geikielite (magnesium titanium trioxide) (space group R-3) | WC (remark: doubtful) | conduction-band effective mass: 3.34 m_e
MoS2 (moly disulfide), 2D sheet | DFT-PBEsol | conduction-band effective mass: 0.45 m_e
Mg2GeO4 (space group Fd-3m), +2% biaxial strain in the (110) plane, other dimensions held | DFT (LDA) | conduction-band effective mass: 0.31 m_e
Bi2OSI2 (space group P-4m2) | r²SCAN+D4 | conduction-band effective mass: 0.22 m_e